Calculated properties

tetragonal InAl2NAs2 (I-4m2, tetragonal), biaxially strained by +2% in the (001) plane; SCAN+rVV10; calculated VBM–CBM gap: 0.15 eV
chalcopyrite zinc tin antimonide, biaxially strained by +2.4% in the (001) plane; optPBE-vdW; mean atomic volume: 34.0 Å^3/atom
orthorhombic TaW3Mo4 (Pmmm, orthorhombic), in the TaNb3Mo4 lattice; HSE12s; D(E) averaged from about 0.2 eV below to about 0.2 eV above E_F: 0.431 states/eV per atom
tetragonal InGaAl2P4 (I-4, tetragonal); PBEsol; mean atomic volume: 21.5 Å^3/atom
Ca2ZnC3N6 (C2/m), at 16 GPa; PBEsol; softest optical mode frequency at q = 0 (negative if unstable): 10.74 cm⁻¹
orthorhombic TlLiCu2Br4 (I222, orthorhombic); HSEsol; bulk modulus: 15 GPa
orthorhombic LaCu2Pt3 (Cmmm, orthorhombic); HSE06; D(E) averaged from about 0.2 eV below to about 0.2 eV above E_F: 0.299 states/eV per atom
monoclinic Y2SnS4 (C2/m, monoclinic); LDA; bulk modulus: 54 GPa
trigonal LiGaSbH (P3m1, trigonal); SevenNet-l3i5+D3(BJ) (machine-learned potential); softest optical mode frequency at q = 0 (negative if unstable): -55.70 cm⁻¹
tetragonal BaMg2Cu2 (I4/mmm, tetragonal), in the CaMg2Cu2 lattice; MS2; D(E) averaged from about 0.2 eV below to about 0.2 eV above E_F: 0.516 states/eV per atom
hexagonal Ni2Si3 (P6_3/mmc, hexagonal), in the Pt2Si3 lattice; HSE06; D(E) averaged from about 0.2 eV below to about 0.2 eV above E_F: 0.263 states/eV per atom
wurtzite SiGe (P63mc), +2.4% biaxial strain in the (0001) plane; PBEsol on HSE06 bands + spin-orbit coupling; out-of-plane electron mobility at 300 K under in-plane strain: 674.0 cm²/(V s)